Si-doped InN (P63mc, 1.39% of In sites substituted, 4.5×10²⁰ cm⁻³), neutral dopants on a regular lattice, r2SCAN cell of the dopant-free crystal, SOC off by LAK on r2SCAN geometries (remark: the same calculation in HSE06 missed its lab check) → free-carrier optical mass for light polarised along c (rigid-band host, equal electron concentration) 0.307 m_e, m_opt,⊥c (undoped host, RBA, matched electron concentration) 0.334 m_e
theta-Al2O3, F-for-O substitution next to a vacancy on the O sublattice, charge 0, spin 1/2, on the O site with 3 Al at a mean 1.83 Å and the O site with 3 Al at a mean 1.79 Å, about C1 symmetry, nucleus: Al with 5 O at 1.88 to 2.04 Å, 2.84 Å from the atom with the most spin by r2SCAN on HSE06 geometries → ²⁷Al nuclear quadrupole coupling constant (NQCC) -5.28 MHz, Voronoi spin population of the atom 0.249 electrons
AlSb (F-43m), Cl on Sb's site, neutral, Cl relaxed off the site, like an interstitial beside a vacancy by GGA-PBEsol (remark: rough, as a distortion around the defect is nearly unstable) → smallest eigenvalue of the on-site force-constant matrix of Cl 0.8 eV/Å², on-site IFC of Cl (intermediate axis) 2.6 eV/Å², on-site IFC of Cl (stiffest axis) 4.2 eV/Å²
rearranged form of bare monoclinic HfO2(001), then modified (added HCl: 2.8 per nm²), recoil ejection of HfCl from the surface, outward momentum normal to the surface imparted to the entire HfCl moiety, attached via 5 Hf–O bonds with its Hf lying 2.05 Å beneath the topmost atom, 1.06 nm² simulation cell, 0 K by RPBE on r2SCAN geometries (remark: not checked against measurements) → unrelaxed binding energy of HfCl (cost of removal as a neutral unit, all atoms fixed) 17.30 eV
single Ag impurity in phosphosilicate glass at 1 P : 8 Si, net charge +2, mean of per-cell minimum-energy sites by r²SCAN (remark: this method missed its lab check; the glass is a bond-switching model; charge or spin leaves the guest in some cells) → separation of the silver atom from its closest neighbor 2.11 angstrom
a-InGaZnO4 (low density, 5.24 g/cc), O atom (neighbours Ga at 1.75 Å (which has 3 O), Ga at 1.90 Å (4 O), Zn at 1.96 Å (4 O); 2.95 Å from the defect) at an O vacancy (charge +2; the missing O was bonded to 2 In and 1 Ga; nearest metals In at 2.4 Å, Ga at 2.5 Å, In at 2.6 Å, Ga at 3.2 Å and In at 3.4 Å), broadening of 1 eV, energy axis shifted so the ZnO peak matches experiment by r2SCAN with half a core hole (remark: such values missed their lab check; a learned potential made the glass) → photon energy at which the O K-edge absorption cross section first reaches 0.25 Mb 531.67 eV, normalized first moment of the O K-edge XAS spectrum over 528–548 eV 539.12 eV, O K-edge XANES peak energy (peak 1 of 2) 533.5 eV, photon energy of O K-edge absorption peak 2 of 2 538.8 eV
amorphous solid Ta30Si45C25, prepared by the melt-quenching technique by GGA-PBEsol (remark: some light atoms bonded to each other; not fully relaxed; a learned potential made the glass) → ρ 8.49 g cm⁻³
reaction AlH(iPr-amd)* → AlH* + iPr-amd* on Al-terminated Ni2Al3(10-11), iPr-amd: N,N'-diisopropylacetamidinate by r2SCAN+rVV10//rev-vdW-DF2 (remark: this method puts whole depositions too far uphill) → reaction energy at infinite separation of the adsorbed species -0.12 eV
zinc-blende GaP (F-43m), interstitial Au by r²SCAN → closest gold–phosphorus distance, charge state +1 2.34 angstrom, closest gold–phosphorus distance, charge state 0 2.27 angstrom, closest gold–phosphorus distance, charge state -1 2.27 angstrom
gaseous Fe(C14H16) (C14H16 has SMILES CC(CCc1ccc[cH-]1)c1ccc[cH-]1), from the crystal with space group P21/c, 4 formula units per primitive cell by rev-vdW-DF2 → molecular dipole moment 0.69 D, lowest harmonic vibrational frequency 58 cm-1, average Fe-C bond distance 2.027 angstrom
the reaction Ti(C6H6)2* → Ti(C6H6)* + C6H6* on N/Ti-terminated TiN(100) by optB88-vdW//rev-vdW-DF2 (remark: the same calculation in rev-vdW-DF2 missed its lab check; the path may rise further; only an estimate, as no saddle converged) → energy barrier for the surface reaction from the adsorbed initial state 1.89 eV, transition-state energy referenced to the vapour-phase reactant 0.81 eV
distorted, bare (100) slab of cubic TaN, N atom (bonded to H and 2 C, and to Ta of the surface) of intact adsorbed HNMe2, adsorbed at a surface density of 0.65 × 10¹⁴ per cm² by RPBE ΔSCF on r2SCAN+rVV10 geometries (remark: its lab check passed, but had no case like this; the thin slab distorts; the surface is metastable, as it has a lower form; the slab is probably too thin, so it may be 0.4 eV off) → N 1s core-level binding energy (CLBE, Fermi-level reference, aligned to one measured peak) 401.14 eV, N 1s BE shift from the substrate signal 2.69 eV
SiH3SiHSiH3 adsorbed on Si-terminated IrSi(011) (axes b < a < c) precovered with 2.5 CH2CHCH2 per nm², 1.57 nm² cell by rev-vdW-DF2 (remark: this method missed its lab check on clean surfaces; the layer rearranges into a higher form than its reference, and a lower one may exist; an adsorbate has partly split; an adsorbed state may be short-lived) → coverage-induced change in adsorption energy from the clean surface (positive if weaker) 1.05 eV
gaseous Si(NH2)3, name: triamidosilicon by binary-encounter-Bethe (BEB) theory on G0W0 levels//ωB97X-D3(BJ) (remark: not checked against measurements) → total electron-impact ionization cross section at 8 eV 0.165 Å², total electron-impact ionization cross section at 10 eV 0.494 Å², total electron-impact ionization cross section at 12 eV 1.31 Å², total electron-impact ionization cross section at 15 eV 2.67 Å², total electron-impact ionization cross section at 20 eV 5.18 Å², total electron-impact ionization cross section at 30 eV 8.76 Å²
Si-Si bond oxidation of Si(OH)3-Si(OH)3 (silicon cluster model) by HO2⁻ in aqueous solution, explicit solvation by 3 extra H2O, etchant conc. 1 M, nonconcerted oxidation, alternate mechanism to the lowest found by ωB97M-V/SMD//B3LYP-D4 (remark: this method missed its lab check) → Gibbs free energy of activation ΔG‡ at 25 °C for the greatest climb from the reactants or any previously reached minimum 29.7 kJ mol⁻¹
bare (110)-oriented Mo, band of the O-H stretch of OH bonded to three Mo (one mode per cell) at the reacting site after the step H2O → OH* + H* (H2O dissociates at a bond to H), simulation cell of 1.1 nm² by r2SCAN+rVV10 (remark: the product may have lower forms) → d_avg of the bonds involved in the stretching mode 0.964 angstrom, Cartesian IFC between the bonded atoms in the bond direction 48.6 eV/Å²